First-principles data

| Formula | Symmetry | Functional | Strongest infrared line wavenumber [cm-1] | Absolute infrared intensity of the most intense band [km/mol] | Summed IR intensity ΣI_IR [km/mol] | Frequency of the highest polar LO mode [cm-1] |
|---|---|---|---|---|---|---|
| CuAlTe2 | I-42d | r2SCAN+rVV10 and r2SCAN | 318 | 323 | 770 | 334 |
| CrPdF6 | P-1 | r2SCAN+U and HSE06 | 539 | 831 | 2706 | 654 |
| Cd4TeSeS2 | I-42m | r2SCAN+rVV10 and r2SCAN | 246 | 768 | 1859 | 278 |
| Fe5O4F8 | Cmmm | r2SCAN+U and HSE06 | 588 | 3308 | 11311 | 749 |
| Sr5Ga6O14 | P21/c | r²SCAN | 515 | 1756 | 13539 | 766 |
| Cu2Na2Si4O11 | P-1 | r2SCAN and HSE06 | 1025 | 2483 | 12407 | 1234 |
| PdSe2O6 | P21/c | r²SCAN | 646 | 1757 | 7193 | 794 |
| Mg6Se5S | C2/m | r²SCAN | 203 | 1259 | 5785 | 333 |